Calculated properties

[rev-vdW-DF2] the reaction Rh(acac)(cod)* → Rh(cod)* + acac* on Rh(211) precovered with 7.9 O per nm², 1.78 nm² cell, acac: acetylacetonate, cod: 1,5-cyclooctadiene (remark: this method missed its lab check on clean surfaces' barriers; any barrier to entering the layer is left out; only an estimate, as no saddle converged): ETS relative to the gas-phase reactant = -1.12 eV
[r²SCAN+rVV10//rev-vdW-DF2] *CH3OH → *CH3O + *H on CO*-precovered Mo(110), 7.1 CO* nm⁻², 1.12 nm² cell (remark: the same calculation in rev-vdW-DF2 missed its lab check on clean surfaces' barriers; the barrier may be too high, as the path starts above the reactants' lowest state; any barrier to entering the layer is left out): ETS relative to the gas-phase reactant = -0.72 eV
[rev-vdW-DF2] reaction Ir(MeCp)(chd)* → Ir(chd)* + (MeCp)* on Ir(211) precovered with 5.5 H per nm², 1.82 nm² cell, chd: 1,3-cyclohexadiene (remark: this method missed its lab check on clean surfaces' barriers): ETS relative to the gas-phase reactant = -3.38 eV
[r²SCAN+rVV10//rev-vdW-DF2] reaction Ru(CH2CHCHCH2)(PhEt)* → Ru(PhEt)* + CH2CHCHCH2* on Ru(0001) precovered with 3.8 NH per nm², 1.59 nm² cell, PhEt: ethylbenzene (remark: the same calculation in rev-vdW-DF2 missed its lab check on clean surfaces' barriers; the barrier may be far too high, as the path may not begin at the reactant's lowest pose; DFT didn't follow the whole path): ETS relative to the gas-phase reactant = -1.89 eV, transition-state destabilization relative to the clean surface, both energies referenced to the gas (positive = less stable) = 1.56 eV